* Ba2Ag2SeTeF2 (P4mm), neutral Ag-on-Se antisite, 32-atom cell: r2SCAN meta-GGA (remark: doubtful) total spin moment m<sub>s</sub> of the cell 1 μB
* tetragonal AlCsTe<sub>2</sub> (No. 140), Si incorporated on the Al sublattice (Si<sub>Al</sub>), on 1 of 8 sublattice sites: DFT (PBEsol) (remark: doubtful: the moment doesn't fit the electron count, so bands are partly filled on this k-mesh) total spin moment m<sub>s</sub> of the cell 0.788 μB, largest local spin magnetic moment μ<sub>spin</sub> 0.111 μB
* hexagonal Mo<sub>2</sub>NiRu<sub>3</sub> (No. 187), W incorporated on the Mo sublattice (W<sub>Mo</sub>), 25% W-doped: OFR2 (remark: doubtful) total spin moment m<sub>s</sub> of the cell 0.958 μB, largest local spin magnetic moment μ<sub>spin</sub> 0.375 μB
* cubic Fe<sub>2</sub>GeHf (No. 225), neutral Fe vacancy (V<sub>Fe</sub>), periodic cell with 32 atoms: rMS-RPBEl (remark: doubtful: the moment doesn't fit the electron count, so bands are partly filled on this k-mesh) total spin moment m<sub>s</sub> of the cell 1.776 μB, largest local spin magnetic moment μ<sub>spin</sub> 1.051 μB